First-principles data

compound  method  remark  result
P-3m1 Co2AlSi2(01-11) on Immm Na2PtO2(001)  r2SCAN+rVV10  this method failed a lab check: work of separation  work per unit area to separate the interface into two free surfaces 0.83 J m⁻²
interface between ScAs and 3C-SiC(110)  DFT-r2SCAN  -  interface energy 2.48 J m⁻²
monolayer phosphorene on NbC(100)  r2SCAN+rVV10 with HSE06 band edges  this method failed a lab check: a barrier's change between two contacts, against spectra  n-type Schottky barrier height 0.18 eV; p-type Schottky barrier height 1.337 eV
Bi2MoO6(100)/La2Si2O7(011) junction  r2SCAN+rVV10 with HSE06 band edges  -  barrier height for holes going from Bi2MoO6 to La2Si2O7 0.21 eV; barrier height for electrons going from La2Si2O7 to Bi2MoO6 -3.69 eV